- Zn3Al2Si3N8 (Pm, No. 6), N-site C (site 6 of 8), sublattice concentration 1/16: HSE (remark: doubtful: it includes the strain energy of another functional's geometry) substitution energy E_sub 1.4 eV
- Pd7ZnSb2As2 (C2/m, No. 12): BEEF-vdW DOS near E_F (about ±0.4 eV) 0.446 states/eV per atom